{"formula": "hexagonal palladium silicide (Pd₂Si)", "sg": "P6̄2m", "case": "Zr in solid solution, chemical potentials bounded by the elemental phases or spontaneous vacancy formation, competing compounds not considered", "xc": "PBEsol on r²SCAN geometries", "remark": "the same calculation in r2SCAN missed its lab check; this route is in doubt", "equilibrium activation energy for diffusion by the Pd vacancy mechanism, relative to its most stable site (Pd-rich limit) [eV]": 4.32, "equilibrium activation energy Q for diffusion via Pd vacancies in the Si-rich limit, measured from its lowest-energy site [eV]": 1.98}